{"compound": "C24H16Mo3N4O9", "space_group": "No. 5", "method": "r2SCAN+SOC", "valence-band spin splitting [meV]": 0.00, "spin splitting of the conduction band [meV]": 41, "spin-splitting coefficient α_CB [eV Å]": 0.19}
{"compound": "SiC6N4H8F6", "space_group": "No. 65", "method": "r2SCAN+SOC", "valence-band spin splitting [meV]": 0.00, "k-linear spin-splitting coefficient of the valence band [eV Å]": 0.00, "spin splitting of the conduction band [meV]": 0.00, "spin-splitting coefficient α_CB [eV Å]": 0.00}
{"compound": "AgAlGeSe4", "space_group": "No. 82", "method": "r2SCAN+SOC", "valence-band spin splitting [meV]": 29, "spin splitting of the conduction band [meV]": 0.00}
{"compound": "C6H8AuN3", "space_group": "No. 12", "method": "r2SCAN+SOC", "valence-band spin splitting [meV]": 0.00, "k-linear spin-splitting coefficient of the valence band [eV Å]": 0.00, "spin splitting of the conduction band [meV]": 0.00, "spin-splitting coefficient α_CB [eV Å]": 0.00}
{"compound": "K6CdF8", "space_group": "No. 225", "method": "r2SCAN+SOC", "valence-band spin splitting [meV]": 0.00, "k-linear spin-splitting coefficient of the valence band [eV Å]": 0.00, "spin splitting of the conduction band [meV]": 0.00, "spin-splitting coefficient α_CB [eV Å]": 0.00}
{"compound": "AcBiOSe2", "space_group": "P4/nmm", "method": "r2SCAN+SOC", "valence-band spin splitting [meV]": 0.00, "k-linear spin-splitting coefficient of the valence band [eV Å]": 0.00, "spin splitting of the conduction band [meV]": 0.00, "spin-splitting coefficient α_CB [eV Å]": 0.00}
{"compound": "cryolite-type Na3GaF6", "method": "r2SCAN+SOC", "valence-band spin splitting [meV]": 0.00, "k-linear spin-splitting coefficient of the valence band [eV Å]": 0.00, "spin splitting of the conduction band [meV]": 0.00, "spin-splitting coefficient α_CB [eV Å]": 0.00}
{"compound": "Cs2TlGa3F12", "space_group": "R-3m", "method": "r2SCAN+SOC", "valence-band spin splitting [meV]": 0.00, "k-linear spin-splitting coefficient of the valence band [eV Å]": 0.00, "spin splitting of the conduction band [meV]": 0.00, "spin-splitting coefficient α_CB [eV Å]": 0.00}
{"compound": "C4H6N2O4", "space_group": "No. 2", "method": "r2SCAN+SOC", "valence-band spin splitting [meV]": 0.00, "k-linear spin-splitting coefficient of the valence band [eV Å]": 0.00, "spin splitting of the conduction band [meV]": 0.00, "spin-splitting coefficient α_CB [eV Å]": 0.00}
{"compound": "Cs3Au3Bi2", "space_group": "No. 166", "method": "r2SCAN+SOC", "valence-band spin splitting [meV]": 0.00, "k-linear spin-splitting coefficient of the valence band [eV Å]": 0.00, "spin splitting of the conduction band [meV]": 0.00, "spin-splitting coefficient α_CB [eV Å]": 0.00}
{"compound": "LaBSe3", "space_group": "No. 14", "method": "r2SCAN+SOC", "valence-band spin splitting [meV]": 0.00, "k-linear spin-splitting coefficient of the valence band [eV Å]": 0.00, "spin splitting of the conduction band [meV]": 0.00, "spin-splitting coefficient α_CB [eV Å]": 0.00}
{"compound": "CaSeBr", "space_group": "No. 12", "method": "r2SCAN+SOC", "valence-band spin splitting [meV]": 0.00, "k-linear spin-splitting coefficient of the valence band [eV Å]": 0.00, "spin splitting of the conduction band [meV]": 0.00, "spin-splitting coefficient α_CB [eV Å]": 0.00}
{"compound": "MgSe2", "space_group": "No. 12", "method": "r2SCAN+SOC", "valence-band spin splitting [meV]": 0.00, "k-linear spin-splitting coefficient of the valence band [eV Å]": 0.00, "spin splitting of the conduction band [meV]": 0.00, "spin-splitting coefficient α_CB [eV Å]": 0.00}
{"compound": "Y2MgPdO6", "space_group": "P21/c", "method": "r2SCAN+SOC", "valence-band spin splitting [meV]": 0.00, "k-linear spin-splitting coefficient of the valence band [eV Å]": 0.00, "spin splitting of the conduction band [meV]": 0.00, "spin-splitting coefficient α_CB [eV Å]": 0.00}
{"compound": "CsZnGaF6", "space_group": "No. 74", "method": "r2SCAN+SOC", "valence-band spin splitting [meV]": 0.00, "k-linear spin-splitting coefficient of the valence band [eV Å]": 0.00, "spin splitting of the conduction band [meV]": 0.00, "spin-splitting coefficient α_CB [eV Å]": 0.00}
{"compound": "Cs2ZnTiS4", "space_group": "No. 70", "method": "r2SCAN+SOC", "valence-band spin splitting [meV]": 0.00, "k-linear spin-splitting coefficient of the valence band [eV Å]": 0.00, "spin splitting of the conduction band [meV]": 0.00, "spin-splitting coefficient α_CB [eV Å]": 0.00}
{"compound": "Cs3As2Cl9", "space_group": "No. 164", "method": "r2SCAN+SOC", "valence-band spin splitting [meV]": 0.00, "k-linear spin-splitting coefficient of the valence band [eV Å]": 0.00, "spin splitting of the conduction band [meV]": 0.00, "spin-splitting coefficient α_CB [eV Å]": 0.00}
{"compound": "KTlBeBr4", "space_group": "No. 11", "method": "r2SCAN+SOC", "valence-band spin splitting [meV]": 0.00, "k-linear spin-splitting coefficient of the valence band [eV Å]": 0.00, "spin splitting of the conduction band [meV]": 0.00, "spin-splitting coefficient α_CB [eV Å]": 0.00}
{"compound": "HgGeTeO6", "space_group": "No. 149", "method": "r2SCAN+SOC", "valence-band spin splitting [meV]": 10, "spin splitting of the conduction band [meV]": 0.00}
{"compound": "C12H10HgSe2", "space_group": "No. 14", "method": "r2SCAN+SOC", "valence-band spin splitting [meV]": 0.00, "k-linear spin-splitting coefficient of the valence band [eV Å]": 0.00, "spin splitting of the conduction band [meV]": 0.00, "spin-splitting coefficient α_CB [eV Å]": 0.00}
{"compound": "K2UTiN4", "space_group": "No. 10", "method": "r2SCAN+SOC", "valence-band spin splitting [meV]": 0.00, "k-linear spin-splitting coefficient of the valence band [eV Å]": 0.00, "spin splitting of the conduction band [meV]": 0.00, "spin-splitting coefficient α_CB [eV Å]": 0.00}
{"compound": "Ba3CaTiWO9", "space_group": "No. 186", "method": "r2SCAN+SOC", "valence-band spin splitting [meV]": 0.00, "spin splitting of the conduction band [meV]": 0.00}
{"compound": "K2NaIn3Cl6", "space_group": "C2/m", "method": "r2SCAN+SOC", "valence-band spin splitting [meV]": 0.00, "k-linear spin-splitting coefficient of the valence band [eV Å]": 0.00, "spin splitting of the conduction band [meV]": 0.00, "spin-splitting coefficient α_CB [eV Å]": 0.00}
{"compound": "stillwellite-type SrBPO5", "method": "r2SCAN+SOC", "valence-band spin splitting [meV]": 0.00, "spin splitting of the conduction band [meV]": 0.00}